DFT results

- amorphous SiO2 surface with an OH density of 4.1 nm⁻², reaction O-H* + MoCl5 → O-MoCl4* + HCl at a full inhibitor layer of 1,3-diisopropylimidazol-2-ylidene (bound by IiPr + H* → C9H17N2*; 0.7 per nm²), surface cell area 1.45 nm², p = 10 Pa: transition-state theory on optB88-vdW//r2SCAN+rVV10 (remark: not checked against measurements; an unconfirmed saddle; one patch of a glass that a learned potential made; the slab has a lower form; with estimated vibrations) log₁₀ of the net reaction rate per surface site (s⁻¹) at 250 °C, side reactions ignored -4.5, log₁₀ of the net reaction rate per surface site (s⁻¹) at 400 °C, side reactions ignored -0.6, log₁₀ of the net reaction rate per surface site (s⁻¹) at 550 °C, side reactions ignored 0.7
- β-Si3N4(0001) with 6.0 × 10¹⁴ cm⁻² OH and 6.0 × 10¹⁴ cm⁻² NH, reaction Hacac → acac* + H* (by O-H scission, opening one of the surface's Si-N bonds; Hacac = acetylacetone (enol)), surface cell area 1.50 nm², p = 10 Pa: transition-state theory on HSE06-D3(BJ)//r2SCAN+rVV10 (remark: r2SCAN+rVV10 missed its lab check on sticking probabilities; the product can fall back, so it assumes a further step that takes 1 s; the slab has a lower form; with estimated vibrations) log₁₀ of the net reaction rate per surface site (s⁻¹) at 150 °C, side reactions ignored -24.4, log₁₀ of the net reaction rate per surface site (s⁻¹) at 250 °C, side reactions ignored -22.5, log₁₀ of the net reaction rate per surface site (s⁻¹) at 350 °C, side reactions ignored -21.2, log₁₀ of the net reaction rate per surface site (s⁻¹) at 450 °C, side reactions ignored -20.3
- bare Ru(0001), reaction [C2H5S]* + Hf(NMe2)4 → NMe2* + [C2H5S]Hf(NMe2)3 (Hf(NMe2)4 = tetrakis(dimethylamido)hafnium) at a full inhibitor layer of ethanethiol (bound by EtSH → C2H5S* + ½ H2; 6.3 per nm²), less one molecule per cell,, 1.57 nm² cell, gas at 10 Pa: transition-state theory on rev-vdW-DF2//r2SCAN+rVV10 (remark: not checked against measurements; from a constrained structure, not a true saddle; the final products' energy is unknown; with estimated vibrations) log₁₀ of the net reaction rate per surface site (s⁻¹) at 150 °C, side reactions ignored -42.7, log₁₀ of the net reaction rate per surface site (s⁻¹) at 250 °C, side reactions ignored -35.8, log₁₀ of the net reaction rate per surface site (s⁻¹) at 350 °C, side reactions ignored -31.1
- amorphous Al2O3 surface with an OH density of 7.2 nm⁻², reaction APTES → C9H22NO3Si* + H* (by N-H scission; APTES = (3-aminopropyl)triethoxysilane), surface cell area 1.11 nm², p = 10 Pa: transition-state theory on HSE06-D3(BJ)//r2SCAN+rVV10 (remark: r2SCAN+rVV10 missed its lab check on sticking probabilities; crowded by its periodic images; one patch of a glass that a learned potential made; the product can fall back, so it assumes a further step that takes 1 s; the slab has a lower form; with estimated vibrations) log₁₀ of the net reaction rate per surface site (s⁻¹) at 150 °C, side reactions ignored -15.7, log₁₀ of the net reaction rate per surface site (s⁻¹) at 250 °C, side reactions ignored -12.9, log₁₀ of the net reaction rate per surface site (s⁻¹) at 350 °C, side reactions ignored -11.1, log₁₀ of the net reaction rate per surface site (s⁻¹) at 450 °C, side reactions ignored -11.4